an SnS-type monolayer of PbGeSe2 (Ge and Se above, Pb and Se below), uniform polarization reversal at fixed lattice, s is the path length over all atoms / r²SCAN+rVV10 (remark: not checked against measurements) / energy difference ΔE from the initial state, evaluated at s = 0.11 Å 15.6 meV per 4-atom cell / energy difference ΔE from the initial state, evaluated at s = 0.23 Å 56.2 meV per 4-atom cell / energy difference ΔE from the initial state, evaluated at s = 0.34 Å 99.5 meV per 4-atom cell / energy difference ΔE from the initial state, evaluated at s = 0.47 Å 141.4 meV per 4-atom cell / energy difference ΔE from the initial state, evaluated at s = 0.57 Å 152.8 meV per 4-atom cell / energy difference ΔE from the initial state, evaluated at s = 0.71 Å 132.9 meV per 4-atom cell